With DFT-PBEsol, we obtain for Sn₄Cu₂NbZr (#35) (Cmm2 order) a formation energy from the elements of -0.24 eV/atom. Calculations on NiPt₂ (#164) with DFT-PBEsol yield a formation energy from the elements of -0.04 eV/atom. Calculations on SbRhF₆ (#148) with hybrid DFT (HSE06) yield a formation energy from the elements of -2.05 eV/atom. With DFT-PBEsol, we obtain for Pd₃Co₅ (#160) (spins ferromagnetic) a formation energy from the elements of 0.10 eV/atom. Calculations on Ni₈W (#139) with DFT (LDA) (remark: doubtful: it includes the strain energy of another functional's geometry) yield a formation energy from the elements of -0.09 eV/atom. With DFT (LDA), we obtain for RuLiO₃ (#148) (remark: doubtful: it includes the strain energy of another functional's geometry) a formation energy from the elements of -1.61 eV/atom. Calculations on Fe₃Mn (#194) with DFT-PBEsol (remark: doubtful) yield a formation energy from the elements of -0.07 eV/atom. With DFT-PBEsol, we obtain for Ni₆Pt₂Fe₆PdCo (#8) a formation energy from the elements of -0.03 eV/atom. With DFT-PBEsol, we obtain for FeCo4Ga3 (Pmmm) a formation energy from the elements of -0.25 eV/atom. Calculations on Ti3Ag3Co2 (R-3m) with DFT-PBEsol yield a formation energy from the elements of 0.17 eV/atom. Calculations on InBiCl₆ (#148) with DFT-PBEsol yield a formation energy from the elements of -1.07 eV/atom. Calculations on GaInTe₃ (#160) with optB88-vdW (remark: doubtful: it includes the strain energy of another functional's geometry) yield a formation energy from the elements of -0.21 eV/atom. With hybrid DFT (HSE06), we obtain for Cu4Ge2Se3S3 (Pmm2) (Pmm2 order with 56% unlike pairs) (remark: doubtful: it includes the strain energy of another functional's geometry) a formation energy from the elements of -0.37 eV/atom. With DFT (r2SCAN), we obtain for ScLiRb₂H₆ (#225) a formation energy from the elements of -0.39 eV/atom. With DFT (r2SCAN), we obtain for Ag₂LiMg₃ (#123) a formation energy from the elements of -0.18 eV/atom. Calculations on WSe₃ (#221) with rev-vdW-DF2 yield a formation energy from the elements of 0.29 eV/atom. With optB86b-vdW, we obtain for Co₂Te (#63) (remark: doubtful: it includes the strain energy of another functional's geometry) a formation energy from the elements of -0.02 eV/atom. With DFT (r2SCAN), we obtain for YZrGe (P4/nmm) a formation energy from the elements of -0.83 eV/atom. Calculations on Ni₃Co₃Fe (#107) with hybrid DFT (HSE06) yield a formation energy from the elements of -0.11 eV/atom. With PET-MAD-S 1.6 (machine-learned potential), we obtain for ordered In₀.₇₅Al₀.₂₅P₀.₅Sb₀.₅ (#6) a formation energy from the elements of -0.28 eV/atom. Calculations on Cu₆TiY₂ (#191) with PET-OMat-S (machine-learned potential) yield a formation energy from the elements of -0.10 eV/atom. Calculations on AuRbCs₄O₂Se (#123) with SevenNet-l3i5 (machine-learned potential) yield a formation energy from the elements of -1.03 eV/atom. With DFT (r2SCAN), we obtain for AlCo₅ (#38) (spins ferromagnetic) (remark: doubtful: it includes the strain energy of another functional's geometry) a formation energy from the elements of -0.08 eV/atom. Calculations on Mn4C (Pm-3m) with DFT (r2SCAN) yield a formation energy from the elements of 0.06 eV/atom.